Calculated properties

A complex of Zn on the Ga site and Ga on the Zn site in IGZO (InGaZnO4) in P2/m (Ga and Zn ordered in rows, charge +1, spin 1/2, about C1 symmetry, nucleus: Ga with 5 O at 1.88 to 2.01 Å, 1.95 Å from the atom with the most spin) was studied in r²SCAN on HSE06 geometries, where its C_Q(⁶⁹Ga) equals 18.1 MHz and its atomic spin population (Voronoi partitioning) equals -0.009 electrons.
The reaction O-H* + Si(nPr)(OMe)3 → O-Si(nPr)(OMe)2* + MeOH (first ligand exchange) on OH-covered a-SiO2 with 4.1 OH nm⁻² (in-plane supercell area 1.45 nm²) was studied in ωB97M-V//r²SCAN+rVV10 with a CCSD(T) cluster correction (remark: r2SCAN+rVV10 missed its lab check on barriers; one patch of a glass that a learned potential made), where its energy barrier measured from the adsorbed state equals 1.53 eV, its TS energy vs. separated reactants equals 0.06 eV, its reverse reaction barrier relative to the adsorbed product state equals 1.52 eV and its overall reaction barrier, maximum energy rise from any state to a subsequent state, including product desorption equals 1.53 eV.